Calculated properties

## Al(001) on a Ti-terminated 211 MAX-structured Ti2AlC(0001) substrate
r2SCAN+rVV10 results
remark: this method failed its lab check
work of interfacial separation per unit area: 4.06 J/m^2
work of adhesion (limited to the metal's work of cohesion): 2.39 J/m^2
wetting angle θ: 0 deg

## face-centered cubic Ag(111) grown on tetragonal YPO4(110)
r2SCAN+rVV10 results
remark: this method failed a lab check: work of separation
interface separation energy: 0.58 J/m^2

## La(111) on an anti-CdI2-structured Ta2C(01−12) substrate
r2SCAN+rVV10 results
work of interfacial separation per unit area: 3.00 J/m^2
work of adhesion (limited to the metal's work of cohesion): 1.70 J/m^2
wetting angle θ: 0 deg
interlayer distance at the interface: 2.18 angstrom

## BL CoNiSe4
r2SCAN+rVV10 results
remark: this method failed a lab check: work of separation
separation work: 0.653 J/m^2